With vdW-DF3-opt2, we obtain for rhombohedral CsF6I (R-3) (-2% biaxial strain in the (10-10) plane) a calculated lowest direct band-gap energy E_dir of 4.010 eV.